With RPBE on rescaled r2SCAN geometries (VASP), we obtain for Ru on Sc's site at the antiphase boundary on (111) in Al3Sc (Pm-3m) (with a shift of 1/2[1-10]) (remark: not checked against measurements; the reference site may not be converged; a lower structure may be missing) a segregation energy at the site closest to the fault plane (negative = bound) of -0.808 eV.